Q: What does r²SCAN+rVV10 give for Rb2KPaI8 [P-1]?
A: The mean Bader basin volume (Rb) is 29.8 Å³, the mean Bader basin volume (K) is 24.6 Å³, the mean Bader basin volume (Pa) is 20.9 Å³ and the mean Bader basin volume (I) is 54.3 Å³.